Simulation summary

reaction HfClBr(g) + e⁻ → HfBr⁺(g) + Cl(g) + 2e⁻ by PBE0-D3(BJ)//ωB97X-D3(BJ) (remark: not checked against measurements) -> thermochemical threshold E_th(0 K) 12.13 eV
HfF2⁻ + NH3 channel of dissociative attachment to HfF2(NH3) in the gas phase by B2GP-PLYP-D3(BJ)//ωB97X-D3(BJ) (remark: not checked against measurements; the spin-orbit correction may lower a closed shell slightly too much) -> thermochemical threshold E_th(0 K) 0.09 eV
H-loss channel forming HCO⁻ in DEA to gaseous HCHO by B2GP-PLYP-D3(BJ)//ωB97X-D3(BJ) (remark: not checked against measurements) -> thermochemical threshold E_th(0 K) 3.42 eV
gas-phase ion-pair formation e⁻ + SnH2(CF3) → SnH2⁺ (as loosely held pieces) + CF3⁻ + e⁻ by B2GP-PLYP-D3(BJ)//ωB97X-D3(BJ) (remark: not checked against measurements) -> thermochemical threshold E_th(0 K) 7.56 eV
Cl-loss channel forming MoO2Cl⁻ in DEA to gaseous MoO2Cl2 by PBE0-D3(BJ)//ωB97X-D3(BJ) (remark: not checked against measurements; a ground state's spin is unsure) -> thermochemical threshold E_th(0 K) 1.74 eV
gas-phase dissociative ionization e⁻ + Si(nBu)F3 → SiF3 + nBu⁺ (rearranged) + 2 e⁻ by ωB97M-V//ωB97X-D3(BJ) (remark: not checked against measurements) -> thermochemical threshold E_th(0 K) 11.23 eV
gas-phase dissociative ionization e⁻ + SiF3(NHtBu) → SiF2(NHtBu)⁺ + F + 2 e⁻ by ωB97M-V//ωB97X-D3(BJ) (remark: not checked against measurements) -> thermochemical threshold E_th(0 K) 13.98 eV
gas-phase ion-pair formation e⁻ + GaH2(OEt) → GaH(OEt)⁺ + H⁻ + e⁻ by PBE0-D3(BJ)//ωB97X-D3(BJ) (remark: not checked against measurements) -> thermochemical threshold E_th(0 K) 9.56 eV
gas-phase dissociative electron attachment e⁻ + MgEt(NH2) → MgEt⁻ + NH2 by r²SCAN-D4//ωB97X-D3(BJ) (remark: not checked against measurements) -> thermochemical threshold E_th(0 K) 2.58 eV
the gas-phase dissociative electron attachment e⁻ + GeH3(SMe) → GeH2(SMe)⁻ + H by r²SCAN-D4//ωB97X-D3(BJ) (remark: not checked against measurements) -> thermochemical threshold E_th(0 K) 1.38 eV
gas-phase ion-pair formation e⁻ + CH2FCH=CH2 → C2H3⁺ + CH2F⁻ + e⁻, parent molecule: 3-fluoropropene by PBE0-D3(BJ)//ωB97X-D3(BJ) (remark: not checked against measurements) -> thermochemical threshold E_th(0 K) 12.91 eV
the gas-phase dissociative electron attachment e⁻ + ZnMeBr → ZnMe + Br⁻ by ωB97M-V//ωB97X-D3(BJ) (remark: not checked against measurements) -> thermochemical threshold E_th(0 K) 0.84 eV